DFT results

compound & space group & functional & hole mobility within the (001) plane at 300 K [cm2/V·s] & hole mobility μ$_h$ along [001] at 300 K [cm2/V·s] & average hole mobility in the strained plane at 300 K [cm2/V·s] & hole mobility μ$_h$ normal to the plane of strain at 300 K [cm2/V·s] \\
\hline
ScInGaN3 & P3m1 & PBEsol on HSE06 bands with spin–orbit coupling & 69.89 & 105.5 & 69.89 & 105.5 \\